1. pristine (001) facet of m-HfO2, N atom (in C2H6N; bonded to 2 C, and to Hf of the surface) of reacted SiH(NMe2)3 (split into C4H13N2Si (on Hf and O) and C2H6N (on Hf)), surface coverage 0.95 nm⁻²: HSE06 ΔSCF on r2SCAN+rVV10 geometries (remark: not checked against measurements; the surface is metastable, as it has a lower form; other products may be lower) core-level N 1s binding-energy shift (relative to N bonded to 2 C and Si in gaseous SiH(NMe2)3) -0.79 eV
2. sulfur at the coincidence-site-lattice interface between ruthenium (0001) and titanium (0001), Γ = 1/1.01 atoms/nm², 16:13 interface supercell, twisted by 13.9°, Ti lattice strained 2.2% and 2.2%: r2SCAN (remark: this method missed its lab check; an idealized interface, with no sites tried inside the Ti; the conductor would break within itself first) Rice-Wang change in the work of separation per solute atom (negative if embrittling) (solute on the Ti fracture surface) -2.79 eV, change in the work of separation per area (solute on the Ti fracture surface) -0.44 J/m²
3. (Ti, C)-codoped AlN in the layered hexagonal structure (buckling fixed at zero, 8.33% cation and 8.33% anion substitution, respectively), σ = 0, single SQS configuration, Al44Ti4C4N44: r2SCAN+rVV10 effective coordination number of Al 4.7, mean bond length of Al 1.956 Å, effective coordination number of Ti 4.8, mean bond length of Ti 2.005 Å, effective coordination number of N 4.7, mean bond length of N 1.957 Å
4. gaseous MnBr(CO)4, name: bromotetracarbonylmanganese: r2SCAN-D4//ωB97X-D3(BJ) (remark: not checked against measurements; this method's vertical and adiabatic electronic energies are in an impossible order, so at least one is poor) adiabatic ionization energy 9.16 eV
5. Ga2O3 in the amorphous phase, O atom (neighbours Ga at 1.87 Å (which has 4 O), Ga at 1.93 Å (4 O), Ga at 1.94 Å (5 O)), quenched, defect-free, sample ID 6, 1 eV broadening applied, energy calibrant: measured ZnO peak: r2SCAN with a full core hole (remark: such values missed their lab check; a learned potential made the glass) onset of the O K-edge absorption (where the cross-section reaches 0.25 Mb) 533.03 eV, centroid of the O K-edge absorption (over 528 to 548 eV) 538.75 eV, peak energy of the O K-edge absorption (1st of 2 peaks) 534.7 eV, peak energy of the O K-edge absorption (2nd of 2 peaks) 538.1 eV
6. wet-etch reaction in which liquid water breaks the Ge-Ge bond of germanium modeled as a Ge(OH)2F-GeH3 cluster, associative pathway in pure water, 3 extra explicit H2O: r2SCAN-D4/SMD//B3LYP-D4 (remark: this method missed its lab check; a structure keeps a stray imaginary mode) Gibbs energy of the product complex relative to the separated reactants (25 °C) 22.6 kJ/mol
7. gaseous MnBr(CO)2, name: bromodicarbonylmanganese: G0W0@ωB97X-D3(BJ)//ωB97X-D3(BJ) (remark: not checked against measurements) binding energy of occupied level 7 (counted from the highest, with levels of like energy grouped) 10.8 eV, binding energy of occupied level 8 (counted from the highest, with levels of like energy grouped) 11.2 eV, binding energy of occupied level 9 (counted from the highest, with levels of like energy grouped) 11.5 eV, binding energy of occupied level 10 (counted from the highest, with levels of like energy grouped) 11.6 eV, binding energy of occupied level 11 (counted from the highest, with levels of like energy grouped) 11.7 eV, binding energy of occupied level 12 (counted from the highest, with levels of like energy grouped) 15.4 eV
8. single Co adatom on 1 ML pseudomorphic Cu/Ru(0001): PBEsol (remark: not checked against measurements; the adatom is metastable, as it's lower once it enters or rearranges the surface; functionals disagree on its spin; the added element's arrangement is assumed) hopping diffusion barrier in the easiest direction 0.282 eV, barrier for exchange with a surface atom 0.109 eV
9. amorphous In-Ga-Zn oxide (In:Ga:Zn = 3:1:2), metal with a share of the trapped electrons at interstitial H (charge -1; with two electrons trapped on metals): r2SCAN (remark: such values missed their lab check, which had only other elements; a learned potential made the glass; most sites may ionize in a larger cell; some sites aren't minima in HSE06; most sites include a lasting rearrangement of the glass; most sites are probably less stable than at charge +1) size of the quadrupole coupling C_Q of ¹¹⁵In (mean over the 8 sites where it's bonded to 5 O) 192 MHz
10. isolated Ga adatom on Cl-terminated Si(100)-(2×1) (one Cl per dimer atom): transition-state theory on r2SCAN+rVV10 (remark: this method missed its lab check on barriers; may depend on the cell and k-mesh) rate per path of hopping in the easiest direction (25 °C) 180000 s⁻¹, rate per path of hopping in the easiest direction (100 °C) 4e+06 s⁻¹, rate per path of hopping in the easiest direction (250 °C) 1.4e+08 s⁻¹, rate per path of hopping in the easiest direction (400 °C) 9.7e+08 s⁻¹
11. beta-SiC, O_C-P_Si complex, 3C, Q = +1 e, C3v geometry: r2SCAN mean distance from O to 3 Si neighbours (for the defect's O) 1.812 Å, mean distance from P to 3 C neighbours (for the defect's P) 1.844 Å, net spin moment 0 μB
12. an O vacancy with added H near the interface of orthorhombic Hf0.5Zr0.5O2(100) on amorphous Al2O3, 0.0 Å into the amorphous Al2O3 from interface 1: HISS (remark: one site in one model; a lower structure may be missing; the passivant doesn't stay bonded at the defect; its depth differs with its charge; not checked against measurements) binding energy (positive if bound) relative to a free H atom (charge +2 before and after) 1.20 eV, binding energy (positive if bound) relative to a free H atom (Fermi level at the VBM of orthorhombic Hf0.5Zr0.5O2) 6.47 eV, binding energy (positive if bound) relative to a free H atom (Fermi level at mid-gap of orthorhombic Hf0.5Zr0.5O2) 3.25 eV
13. (101) surface of α-cristobalite SiO2 with 4.9 Q³ silanols/nm², band of the O-H stretch of hydrogen-bonded OH bonded to Si (one mode per cell) at the reacting site before the step B-O-H* + Hf(NMe2)4 → B-O-Hf(NMe2)3* + HNMe2 (earlier: BCl3 binds at O-H and loses Cl as HCl, then H2O replaces the grafted group's Cl with OH, releasing HCl (twice)), cell area 1.6 nm²: rev-vdW-DF2 (remark: such values missed their lab check in r2SCAN+rVV10) harmonic wavenumber 3467 cm-1
14. Al(CH3CH(CH2)CH3)2Cp adsorbed on Al/Cu-terminated η2-CuAl(001) (axes b < c < a): detailed balance with unit sticking on r2SCAN+rVV10//rev-vdW-DF2 (remark: the same calculation in rev-vdW-DF2 missed its lab check on binding energies; an adsorbate's ring lies on the surface, and has nearly left its metal) log10 of the desorption rate constant in s⁻¹ (200 °C) 1.2, log10 of the desorption rate constant in s⁻¹ (300 °C) 4.6, log10 of the desorption rate constant in s⁻¹ (400 °C) 6.9
15. MgO, Sc_Mg-H_i complex, charge 0, atom: O with 5 Mg at 2.10 to 2.14 Å and 1 Sc at 2.19 Å, 2.2 Å from the defect: PBEsol ΔSCF on r2SCAN geometries (remark: such values missed their lab check) core-level O 1s binding-energy shift (relative to the perfect crystal) 0.06 eV
16. low-density non-crystalline InGaZnO4 (mass density 5.24 g/cm³), O atom (neighbours Ga at 1.91 Å (which has 4 O), Zn at 2.08 Å (5 O), In at 2.16 Å (6 O), In at 2.16 Å (5 O)), quenched, defect-free, sample ID 6, 1 eV broadening applied, energy calibrant: measured ZnO peak: r2SCAN with a full core hole (remark: such values missed their lab check; a learned potential made the glass) onset of the O K-edge absorption (where the cross-section reaches 0.25 Mb) 532.05 eV, centroid of the O K-edge absorption (over 528 to 548 eV) 538.74 eV, peak energy of the O K-edge absorption (1st of 4 peaks) 533.5 eV, peak energy of the O K-edge absorption (2nd of 4 peaks) 536.4 eV, peak energy of the O K-edge absorption (3rd of 4 peaks) 538.5 eV, peak energy of the O K-edge absorption (4th of 4 peaks) 545.8 eV
17. cleavage of the Hf–O bond by HF in water for the Hf(OH)F2-OHf(OH)3 cluster model of HfO2, 3 added explicit waters, c(etchant) = 1 mol/L, via initial addition of the new group to the metal: B3LYP-D4/C-PCM (remark: this method missed its lab check; the metal has fewer neighbors than in many solids, so may react far more easily than its film; the metal may hold too few waters; ωB97M-V's barriers on metals are below measured ones; forms with a further bridge, which can be much lower, were left out) Gibbs energy rise at 25 °C (between the two points that set ωB97M-V's barrier) 55.7 kJ/mol
18. fluorinated α-Al2O3(1-102) with 8.2 terminal F and 8.2 bridging F per nm², recoil ejection of AlF3 from the surface, collective kick of the AlF3 unit (shared ligands in) along the surface normal, outward, 3 Al–O and 4 F–Al bonds to the surface, Al at −1.57 Å relative to the highest atom, 1.22 nm² cell, 0 K: r2SCAN molecular dynamics (remark: not checked against measurements) outward kinetic energy left to the AlF3 once it has escaped (estimated after a recoil of 10.83 eV) 1.04 eV, outward kinetic energy left to the AlF3 once it has escaped (estimated after a recoil of 16.19 eV) 5.66 eV
19. Ge-Ge bond oxidation of Ge(SiH3)2(OH)-GeH3 (SiGe cluster model) by peracetic acid in aqueous solution, oxidation by a one-step mechanism, 1 mol dm⁻³ etchant, 3 explicit water molecules added: PBE0-D3(BJ)/SMD//B3LYP-D4 (remark: this method missed its lab check; ωB97M-V's barriers for Ge and SiGe are far above those from measured etch rates) log10 of the Eyring rate per bond in s⁻¹ (25 °C, 1 mol/L of etchant) -6.7
20. a Ge vacancy near the interface of SiO2 on Si0.5Ge0.5(001) strained to Si, 4.9 Å into the Si0.5Ge0.5 from interface 1, at a site bonded to 2 Ge + 2 Si: r2SCAN (remark: one site in one model; one charge is only metastable; the same calculation in HSE06 missed its lab check) transition level above valence band of Si0.5Ge0.5 (+1/0) -0.51 eV, transition level above valence band of Si0.5Ge0.5 (0/-1) -0.13 eV
21. the aqueous half-reaction [WOF3(OH)(H2O)] + H⁺ + e⁻ ⇌ [WOF3(H2O)2]: ωB97M-V/C-PCM//B3LYP-D4 with no outer waters (remark: the same calculation in ωB97M-V/SMD missed its lab check) standard reduction potential vs SHE -0.29 V
22. sulfur-doped P6₃mc InN with 2.78% substitution on the nitrogen sublattice (8.9×10²⁰ dopant atoms/cm³), periodically doped with neutral impurities, r2SCAN cell parameters from before doping, excluding SOC: HSE06 on r2SCAN geometries (remark: this method missed its lab check) Fermi level above the valence band edge 2.202 eV, rise of the absorption edge 1.712 eV, optical effective mass of the electrons 0.380 m_e, unscreened plasma energy 1.80 eV
23. TiAl3 (I4/mmm), D022 structure, in shear on (001) along [010], other stresses relaxed: PBEsol (remark: not checked against measurements) engineering shear strain at the peak stress 22.8 %
24. Cp2WH2/H2O thermal ALD of W on W(110), doses: 10 Pa for 2 s then 100 Pa for 10 s, with 5 s purges: a mean-field microkinetic model on optB88-vdW//rev-vdW-DF2 (worse than guessing on published processes) (remark: this model missed its lab check; the precursor already loosens a ligand as it lands; the model has no sink for the precursor's carbon, so any that stays limits growth; saturation is unsure, as dense layers rebuild the surface; no growth of W, with solid C favoured; that may be false, as this functional puts deposition too far uphill) net W growth per cycle (100 °C) 0.00 atoms/nm², net W growth per cycle (200 °C) 0.00 atoms/nm², net W growth per cycle (300 °C) 0.00 atoms/nm²